With SCAN0, we obtain for the neutral V_{Se} defect (next to 1 Ca and 2 Th) in monoclinic ThCaRb2Se4 in No. 10 (32-atom supercell) a calculated largest gap near E_F of 2.301 eV and a calculated HOMO-LUMO energy gap ΔE_HL of 1.382 eV.

With DFT-HSE06, we obtain for the neutral F_{i} defect in monoclinic PbLi2K2O4 in No. 12 (27-atom supercell) (remark: doubtful) a calculated largest gap near E_F of 2.659 eV.

Calculations on orthorhombic InHg2CsSe4 in No. 23 with SG4 yield a calculated largest gap near E_F of 1.507 eV and a calculated HOMO-LUMO energy gap ΔE_HL of 1.507 eV.

With OFR2, we obtain for trigonal Ga6TeSe2S3 in No. 156 a calculated largest gap near E_F of 0.290 eV and a calculated HOMO-LUMO energy gap ΔE_HL of 0.290 eV.